CaO in F-43m by OFR2 → ΔHf -2.80 eV/atom [experimental value: CaO (cubic, Fm-3m): formation enthalpy -634.9 kJ/mol (298 K)]